First-principles data

HSE06 ΔSCF on r2SCAN geometries predicts that Sb on Si's site in α-quartz SiO2 [P3221] (charge -1, atom: O with 1 Si at 1.58 Å and 1 Sb at 2.08 Å, 2.1 Å from the defect) (remark: such values missed their lab check) has an O 1s BE shift vs. pristine crystal of -3.20 eV. DFT (r2SCAN) predicts that a substitutional Mg atom in diamond cubic silicon [#227] (total magnetic moment 2 μB for q = 0 and 1 μB for q = -1) (remark: the spin is unsure) has a total mass-weighted distortion ΔQ (0/-1) of 1.14 amu^½ Å and a peak atomic displacement for the 0/-1 charge-state pair of 0.07 Å. PBE0-D3(BJ)//ωB97X-D3(BJ) predicts that the gas-phase dissociative electron attachment e⁻ + SnF4(NCMe) → SnF3(NCMe)⁻ (as loosely held pieces) + F (NCMe: acetonitrile) (remark: not checked against measurements) has a thermochemical reaction threshold ΔE(0 K) of 0.43 eV. DFT (r2SCAN) predicts that an O atom (bonded to 1 In and 2 Ga; 3.21 Å from the defect) at an O vacancy (charge 0; the missing O was bonded to 2 In and 1 Ga; nearest metals Ga at 1.6 Å, In at 1.9 Å, In at 2.4 Å, Ga at 3.0 Å and Ga at 3.4 Å) in amorphous indium-gallium oxide (1:2 In:Ga) (remark: not checked against measurements; a learned potential made the glass; with the core hole its sign may differ) has an initial-state contribution to the O 1s binding energy shift from the average over O atoms in the defect-free film of 0.20 eV and an initial-state chemical shift of the O 1s XPS binding energy from the same atom's defect-free value of -0.29 eV. DFT (r2SCAN) predicts that polar orthorhombic ZrO₂ with Ge substituting for 9.38% of the cations (cell and ions relaxed to zero stress, single Zr₂₉Ge₃O₆₄ SQS cell) (remark: not checked against measurements; the polar phase is strongly distorted) has a unit-cell edge length a of 5.331 Å, a b-axis length of 5.035 Å and a unit-cell parameter c of 5.079 Å. DFT (r2SCAN) predicts that an O atom (bonded to 3 In and 1 Zn; 3.96 Å from the defect) at an O vacancy holding two H (charge 0; as two H on metals; the missing O was bonded to 2 In and 1 Ga; nearest metals Ga at 1.8 Å, In at 2.1 Å, Zn at 3.0 Å, In at 3.2 Å and Zn at 3.4 Å) in amorphous In-Ga-Zn oxide (In:Ga:Zn = 5:1:6) (remark: such values missed their lab check; a learned potential made the glass; includes a lasting rearrangement of the glass) has a ¹⁷O quadrupolar coupling constant C_Q of -3.04 MHz and a quadrupolar asymmetry parameter ηQ of 0.83. ωB97M-V//ωB97X-D3(BJ) gives the gas-phase dissociative ionization e⁻ + ZnMe(StBu) → Zn(StBu)⁺ + CH3 + 2 e⁻ (remark: not checked against measurements) a thermochemical reaction threshold ΔE(0 K) of 10.64 eV. r2SCAN+rVV10 predicts that polar orthorhombic (Pca21) Hf0.5Zr0.5O2 with Y on 12.5% of the cation sites and compensating vacancies on 3.12% of the O sites ((001) film at +2% biaxial strain, one quasi-random Hf14Zr14Y4O62 cell, single domain, axis 1 the long one and 3 along the polarization as counted from fluorite) has an e33 (clamped-ion) of 0.47 C/m2, an internal-strain contribution to the piezoelectric constant e33 of -2.05 C/m2 and a C33 at fixed internal atomic coordinates of 399 GPa. DFT (r2SCAN) gives the 18 Ga atoms in amorphous indium-gallium oxide (3:1 In:Ga) (defect-free, melt-quenched sample 3) (remark: such values missed their lab check; a learned potential made the glass) a mean absolute ⁷¹Ga quadrupolar coupling constant C_Q over all sites of 17.0 MHz, a ⟨abs(C_Q)⟩ of ⁷¹Ga over the 15 sites with 4 Ga–O bonds each of 17.7 MHz and a ⟨abs(C_Q)⟩ of ⁷¹Ga over the 3 sites with 5 Ga–O bonds each of 13.9 MHz. r2SCAN-D4//ωB97X-D3(BJ) gives the gas-phase electron-impact dissociative ionization SiClI₃ + e⁻ → I⁺ + SiClI₂ + 2e⁻ (remark: not checked against measurements) a thermochemical reaction threshold ΔE(0 K) of 13.13 eV. DFT (r2SCAN) predicts that the CsCl-type NiAl(110) / about 5 Å of melt-quenched TaN / CsCl-type NiAl(110) junction (arithmetic mean of 3 small samples, bottom-up order, close-packed directions of the two crystals parallel) (remark: this method missed its lab check; a learned potential made the glass; the film has reacted with the leads) has a rigid work of separation at the weakest rigid cut of 2.94 J m-2 and a relaxed work of separation at the weakest rigid cut of 2.13 J m-2. ωB97M-V/SMD//B3LYP-D4 gives the third intermediate in the aqueous cleavage of the Si-O bond of Si(OPO(OH)2)(OSiH3)2-OSiH3 (a cluster model of SiO2) by water (3 further explicit waters, in pure water, associative path; at this point: adduct) a Wiberg bond index of the Si–O bond to the leaving group of 0.39, an intrinsic atomic orbital (IAO) charge on the Si center of 1.87 e and a leaving O atom charge (IAO) of -0.85 e. harmonic transition-state theory on optB88-vdW//rev-vdW-DF2 predicts that CH₃C(C)C(CH₃)O(a) → CH₃C(C)C(CH₂)O(a) + H(a) on the Ru(0001) facet (remark: the same calculation in rev-vdW-DF2 missed its lab check on barriers) has a log10 of the forward rate constant in s⁻¹ at 200 °C of 6.5, a log10 of the forward rate constant in s⁻¹ at 300 °C of 7.5, a log10 of the forward rate constant in s⁻¹ at 400 °C of 8.2 and a log10 kb (s⁻¹ per site, unit coverages) at 300 °C of 6.2. hybrid DFT (HSE06) gives interstitial hydrogen in amorphous indium gallium zinc oxide (In:Ga:Zn = 3:1:1) (S7 (168-atom structural model)) (remark: a learned potential made the glass; not checked against measurements; the RPA puts such levels lower in energy) an E_CBM − ε(+1/-1) for the lowest-energy site at each q (hydride only at q = -1) of -1.17 eV and a depth of the thermodynamic transition level ε(+1/-1) below the CBM, using the most stable site for each charge of -0.81 eV. PBE0-D3(BJ)//ωB97X-D3(BJ) predicts that the (CF₃)₂CFC(O)CF₂ + F⁻ channel of DEA to gaseous C₅F₁₀O (parent molecule: perfluoro(3-methyl-2-butanone)) (remark: not checked against measurements) has a thermochemical reaction threshold ΔE(0 K) of 1.32 eV. HSE06 at r2SCAN's lattice predicts that a H–Zn defect pair (Hᵢ–Zn_Ga) in wurtzite gallium(III) nitride (charge 0, C3v symmetry, local vibrational mode: the highest of 3, mainly a stretch of N-H) has a harmonic vibrational wavenumber of 3621 cm-1. DD-PBE0 on HSE06 geometries predicts that Co incorporated on the Si sublattice in 4H-silicon carbide (polytype: 4H, defect charge: 0, total spin: 1/2, Si site: hexagonal, approx. defect point group: Cs) (remark: may be spin-contaminated) has a total net spin on carbon atoms of -0.10 electrons, a total net spin on cobalt atoms of 1.01 electrons and a total net spin on silicon atoms of 0.08 electrons. rev-vdW-DF2//r2SCAN+rVV10 predicts that a full inhibitor layer of aniline (bound by aniline + OH* → C6H6N* + H2O) on hydroxylated wz-ZnO(0001) slab with a bridging OH surface density of 5.6 nm⁻² (1.44 nm² surface unit cell, packing density 4.9 molecules/nm²) (remark: r2SCAN+rVV10 missed its lab check on layers' densities and losses; the full layer is unfavourable at 200 °C and 100 Pa) has an average ΔE of reaction per molecule of 0.11 eV and a reaction energy of re-inserting the least stable molecule into the layer of 0.55 eV. DFT (r2SCAN) predicts that an Al atom (bonded to 4 O at 1.74 to 1.90 Å and 1 Ru at 3.08 Å; 2.4 Å into the amorphous Al2O3 from the electrode's outer plane) in a stack of amorphous Al2O3 between Ru(0001) electrodes (remark: one small model of the interface; the stack has a lower, rebuilt form) has a q_Bader(Al) in the ground state of 2.54 e and an electron gain on the core-hole atom in bands within about 1 eV of the Fermi level of 0.04. r2SCAN-D4//PBE0-D3(BJ) gives the gas-phase reaction IrH(PF3)4 → IrH(PF3)3 + PF3 (remark: not checked against measurements) a BDE at 298 K of 177.3 kJ/mol. RPBE//rev-vdW-DF2 gives the reaction step from IrCl(CO)₃* and BH₂* to Ir(CO)₃* and BH₂Cl* on the Ir(111) facet (remark: only an estimate, as no saddle converged; further bonds break past the saddle) an activation energy relative to the separately adsorbed reactants of 0.51 eV. scalar-relativistic PBE0 gives a two-atom system of uncharged Mg and Ni in free space (lowest-energy state found, with respect to the isolated atoms) (remark: not checked against measurements) an energy relative to the separated atoms at R = 0.15 Å of 11280.8 eV, an energy relative to the separated atoms at R = 0.2 Å of 6446.3 eV, an energy relative to the separated atoms at R = 0.25 Å of 4109.4 eV, an energy relative to the separated atoms at R = 0.3 Å of 2705.3 eV, an energy relative to the separated atoms at R = 0.35 Å of 1817.2 eV and an energy relative to the separated atoms at R = 0.4 Å of 1260.7 eV. scalar-relativistic r2SCAN predicts that a two-atom system of uncharged Li and Tl in free space (lowest-lying state found, unrestricted orbitals) has a twice the total spin projection (2S_z) at 0.4 Å of 2, a twice the total spin projection (2S_z) at 0.45 Å of 2, a twice the total spin projection (2S_z) at 0.5 Å of 2, a twice the total spin projection (2S_z) at 0.6 Å of 2, a twice the total spin projection (2S_z) at 0.7 Å of 2 and a twice the total spin projection (2S_z) at 0.8 Å of 2. ωB97M-V/C-PCM//B3LYP-D4 gives the aqueous cleavage of the Si-Sb bond of SiH2(OH)-SbH2 (a cluster model of antimony-doped silicon) by F⁻ (1 M etchant, 3 more waters treated explicitly, associative channel) (remark: this method missed its lab check) a Gibbs energy change ΔG for forming the prereaction complex from the separated reactants at 25 °C of 21.9 kJ/mol, an activation free energy from the separated reactants to the first transition state (Si–F bond formation) at 25 °C of 36.2 kJ/mol, a free energy of intermediate 1 (adduct) at 25 °C with respect to the separated reactants of -3.9 kJ/mol, a Gibbs energy at 25 °C of the second transition state, where the silicon–antimony bond breaks, referenced to infinitely separated reactants of 7.2 kJ/mol, a G(INT2) − G(separated reactants) at 25 °C (bond broken, new group on the center) of -13.9 kJ/mol and a TS3 free energy referenced to the free reactants (H transfer, 25 °C) of 7.3 kJ/mol.